Simulation summary

Ba2AuAl4Ge3 [P-4m2] by r²SCAN => mean interband ε″ (800–2500 nm) 33